At the HSE06 on r2SCAN geometries level, an O atom (bonded to 1 In and 2 Ga; 2.83 Å from the defect) at an O vacancy holding two H (charge 0; as two H on metals; the missing O was bonded to 2 Ga and 1 Zn; nearest metals Zn at 1.7 Å, Ga at 2.0 Å, Ga at 2.7 Å, Zn at 2.8 Å and Zn at 3.5 Å) in reduced-density amorphous InGaZnO4 (ρ = 5.24 g cm⁻³) (remark: such values missed their lab check; a learned potential made the glass; includes a lasting rearrangement of the glass) shows a ¹⁷O C_Q of 5.13 MHz.